compound	space group	case	method	remark	E_vac − E_CBM [eV]
Cu₂SiSeTe₂ (100) surface	Cmc2₁	thickness t = 12.2 Å	DFT-PBEsol	-	4.0
Pb₂CdS₃ (001) surface	Cmcm	thickness t = 11.7 Å	hybrid DFT (HSE06)	-	3.0
HfSnSSe₃	-	V_Se× defect (site 2 of 3) in a sheet, 24-atom simulation cell	DFT-PBEsol	-	5.2
SrAuP (112̄0) surface	P6̄m2	thickness t = 4.3 Å	DFT (r2SCAN)	-	2.7
ScBiSe₃ (010) surface	P2₁/m	thickness t = 3.9 Å	DFT-PBEsol	-	3.9
YSiO (112̄0) surface	R3̄m	thickness t = 3.8 Å	DFT (r2SCAN)	-	3.2
Cs2CaCdI6	P-3m1	(10-10) surface, 21.4 Å film	DFT-PBEsol	-	3.1
Li₄OBr₂ (100) surface	I4/mmm	thickness t = 5.8 Å	hybrid DFT (HSE06)	-	1.7
In₂SnTeO₈ (010) surface	Cmmm	thickness t = 7.0 Å	r²SCAN+D3(BJ)	-	5.9
YHBrI	P3̄m1	2D slab, 2-layer slab	MS0	-	2.7
UBi₂O₆ (101̄1) surface	P3̄m1	thickness t = 9.5 Å	HISS	-	3.2
BiSbTe₃	R3m	2D slab, 2-layer slab	HSE03	doubtful	4.4
K₂CuVS₄ (100) surface	Fddd	thickness t = 6.7 Å	HSEsol	doubtful	3.9
Zr₃S₂Se₄	-	V_Se× defect (site 2 of 2) in a sheet, 27-atom simulation cell	HISS	-	4.8
cesium metavanadate (010) surface	Pbcm	thickness t = 18.2 Å	DFT (LDA)	-	3.2
K₄H₃F (100) surface	I4/mmm	thickness t = 13.7 Å	DFT (r2SCAN)	-	0.4
CaHgBr2	R-3m	(11-20) surface, 14.5 Å film	hybrid DFT (HSE06)	doubtful: the result may owe much to the strain of another method's geometry	2.4
BaSeS	Cmcm	2D slab, 2-layer slab	HSEsol	-	3.2
CoAsO₄ (110) surface	Imma	thickness t = 8.0 Å	DFT (r2SCAN)	-	5.0
CaPtP (110) surface	Pmc2₁	thickness t = 7.7 Å	r²SCAN+D3(BJ)	-	3.3
KIBr₂ (112̄0) surface	R3̄m	thickness t = 7.9 Å	DFT-PBEsol	-	3.8
BaMgBiH (112̄0) surface	P3m1	thickness t = 12.0 Å	hybrid DFT (HSE06)	-	2.7
Ni₂PtF₈	-	(001)-oriented film, slab thickness of about 8 Å, indexed in the ordered cell, F atoms nearest the surface replaced with H	DFT-PBEsol	-	5.2
BaAl₂Te₄ (100) surface	P4/nbm	thickness t = 8.4 Å	BEEF-vdW	-	3.6